Calculated properties

r2SCAN+rVV10 run on tetragonal TaNbAl6 (space group P4/mmm), substitutional tungsten on the niobium site (WNb), site fraction 1/4 finished: density of states within about 0.4 eV of the Fermi level = 0.144 states/eV per atom
PBEsol run on rhombohedral Hg5SSe2Te2 (11-20) (space group R3m), 6.6 Å thick layer finished: surface energy = 0.19 J/m²